Calculated properties

* TiMnIr2 in Fm-3m: r2SCAN DOS(EF) 0.12 per eV per atom
* Co6Nb4Ta3 in #166: r2SCAN DOS(EF) 0.89 per eV per atom